monoclinic C₁₄H₁₂O₄S [#9] | r2SCAN+rVV10 shifted to the HSE06 gap | photon energy at which the direct absorption coefficient reaches 1 μm⁻¹: 3.56 eV | calculated energy difference ΔE (absorption onset minus band gap): 0.03 eV | photon energy at which the direct absorption coefficient reaches 10 μm⁻¹: 3.59 eV | α_direct at λ = 589 nm: 0.00 per μm | ideal PCE at 0.5 μm absorber thickness (direct transitions only): 1.0 %
trigonal Ga₅La₃MnO₁₄ [#150] | r2SCAN+U shifted to the HSE06 gap | photon energy at which the direct absorption coefficient reaches 1 μm⁻¹: 4.23 eV | calculated energy difference ΔE (absorption onset minus band gap): 0.04 eV | photon energy at which the direct absorption coefficient reaches 10 μm⁻¹: 4.23 eV | α_direct at λ = 589 nm: 0.00 per μm | ideal PCE at 0.5 μm absorber thickness (direct transitions only): 0.0 %
trigonal Li₂S₂Zn [#156] | r2SCAN shifted to the HSE06 gap | photon energy at which the direct absorption coefficient reaches 1 μm⁻¹: 3.47 eV | calculated energy difference ΔE (absorption onset minus band gap): 0.13 eV | photon energy at which the direct absorption coefficient reaches 10 μm⁻¹: 4.50 eV | α_direct at λ = 589 nm: 0.00 per μm | ideal PCE at 0.5 μm absorber thickness (direct transitions only): 1.5 %
BaMnSn2Br8 [P-1] | r2SCAN+U+rVV10 shifted to the HSE06 gap | photon energy at which the direct absorption coefficient reaches 1 μm⁻¹: 3.83 eV | calculated energy difference ΔE (absorption onset minus band gap): 0.16 eV | photon energy at which the direct absorption coefficient reaches 10 μm⁻¹: 3.97 eV | α_direct at λ = 589 nm: 0.00 per μm | ideal PCE at 0.5 μm absorber thickness (direct transitions only): 0.2 %